Formula & Space group & Case & Functional & Remark & Result \\
\hline
BaCu8P4 & P-1 & (100) surface, 10.1 Å film & DFT-LDA & doubtful: it includes the strain energy of another functional's geometry & surface energy γ 1.4 J/m^2 \\
IrKCs₂F₆ & Fm-3m, no. 225 & Sb replacing Ir, 1 in 4 & r2SCAN meta-GGA & - & a 9.179 Å; ⟨d⟩ from the doped site to its 6 NNs 2.164 Å; volumetric strain based on volume per atom 2.625 % \\
(1 1 0)-oriented NiCo₂ surface & I4/mmm, no. 139 & 8.6 Å film & optPBE-vdW & doubtful: it includes the strain energy of another functional's geometry & surface energy γ 2.5 J/m^2 \\
La2ZrO5 & Cmcm & Y substituting for La, 1 in 8 & r²SCAN+rVV10 & - & substitutional energy -0.4 eV \\
ReMoS₂Te₂ & P3m1, no. 156 & Bi replacing Re (site 1 of 2), 1 in 6 & r²SCAN+D3(BJ) & - & substitutional energy 1.1 eV \\
Ni6In2N & Fm-3m & - & DFT (PBEsol) & - & Poisson's ratio (Hill) 0.353; longitudinal sound speed in the polycrystalline material 5.273 km s⁻¹; speed of sound (shear waves, polycrystal) 2.515 km s⁻¹; Debye temperature ΘD from the average sound velocity 370.7 K \\
(3 1 1)-oriented L12-ordered CuAu₃ surface & - & 3.6 Å film & r2SCAN meta-GGA & - & E_vac − EF 4.8 eV \\
Al₄MoTi & - & (001) thin film, about 12 Å thick ({001} on the underlying tetragonal axes), with Ni for the outermost Ti & HSE06 hybrid DFT & - & E_vac − EF 4.2 eV \\